Simulation summary

When a surface In atom (bonded to 5 O, and to Cl of the adsorbate; 1.0 Å below the adsorbate-free surface's top heavy atom; one of 2 alike) beside the adsorbed product of the step HfCl4 → HfCl3* + Cl* on bare bixbyite In2O3(111) (coverage 0.56 per nm²) is calculated with PBEsol ΔSCF on r²SCAN+rVV10 geometries (remark: its lab check passed, but had no case like this; its calibration, in a metal, may not carry over; the product may have lower forms), the In 3d5/2 XPS peak position on a binding-energy scale zeroed at the adsorbate-free surface's vacuum level and calibrated with one measured line is 449.39 eV.
When a surface In atom (bonded to 3 P, and to S of the adsorbate; 0.4 Å below the adsorbate-free surface's top heavy atom) beside intact adsorbed EtSH on clean InP(110) (coverage 0.68 × 10¹⁴ cm⁻²) is calculated with r²SCAN ΔSCF on r²SCAN+rVV10 geometries (remark: its lab check passed, but had no case like this; its calibration, in a metal, may not carry over), the In 3d5/2 XPS peak position on a binding-energy scale zeroed at the adsorbate-free surface's vacuum level and calibrated with one measured line is 449.30 eV.
We ran PBEsol ΔSCF on r²SCAN+rVV10 geometries on an In atom (bonded to Ni of the surface) of reacted InCl3 (split into In (on Ni) and 3 × Cl (on Si)) on clean NiSi(010) (Pnma setting, b the shortest axis) (coverage 0.89 × 10¹⁴ cm⁻²) (remark: its lab check passed, but had no case like this; the thin slab distorts; the surface is metastable, as it has a lower form; its calibration, in a metal, may not carry over; other products may be lower) and found that its In 3d5/2 core-electron binding energy (CEBE) from E$_F$ on a scale anchored to one measured line is 444.33 eV.
We ran PBEsol ΔSCF on r²SCAN+rVV10 geometries on an In atom (bonded to 3 C, and to N of the surface) of intact adsorbed InMe3 on β-Si3N4(0001) with 6.0 NH2 and 6.0 NH per nm² (coverage 0.67 per nm²) (remark: its lab check passed, but had no case like this; its calibration, in a metal, may not carry over) and found that its In 3d5/2 XPS peak position on a binding-energy scale zeroed at the adsorbate-free surface's vacuum level and calibrated with one measured line is 447.64 eV.
When an In atom (in C2H6In; bonded to 2 C, and to 2 O of the surface) of the adsorbed product of the step O-H* + InMe3 → O-InMe2* + CH4 on hydroxylated α-Al$_2$O$_3$(0001) surface with 15.3 bridging OH groups per nm² (coverage 0.73 × 10¹⁴ cm⁻²) is calculated with PBEsol ΔSCF on r²SCAN+rVV10 geometries (remark: its lab check passed, but had no case like this; its calibration, in a metal, may not carry over; the product may have lower forms), the In 3d5/2 XPS peak position on a binding-energy scale zeroed at the adsorbate-free surface's vacuum level and calibrated with one measured line is 448.75 eV.
We ran r²SCAN ΔSCF on r²SCAN+rVV10 geometries on an In atom (in C6H15InN; bonded to 2 C and N, and to O of the surface) of reacted (3-dimethylaminopropyl)dimethylindium (split into C6H15InN (on O) and CH3 (on In)) on clean amorphous InGaZnO$_4$ surface (coverage 0.86 × 10¹⁴ cm⁻²) (remark: its lab check passed, but had no case like this; one small patch, and a learned potential made the glass; its calibration, in a metal, may not carry over; other products may be lower) and found that its In 3d5/2 XPS peak position on a binding-energy scale zeroed at the adsorbate-free surface's vacuum level and calibrated with one measured line is 450.39 eV.
When an In atom (bonded to 3 O of the surface) of the adsorbed product of the step O-H* + (O)2InMe* → (O)3In* + CH4 (earlier: InMe3 binds at O-H and loses Me as CH4, then the grafted group loses Me as CH4 to another O-H) on a-SiO$_2$ (4.1 OH/nm²) (coverage 0.69 × 10¹⁴ cm⁻²) is calculated with PBEsol ΔSCF on r²SCAN+rVV10 geometries (remark: its lab check passed, but had no case like this; one small patch, and a learned potential made the glass; the surface is metastable, as it has a lower form; its calibration, in a metal, may not carry over; the product may have lower forms), the In 3d5/2 XPS peak position on a binding-energy scale zeroed at the adsorbate-free surface's vacuum level and calibrated with one measured line is 452.13 eV.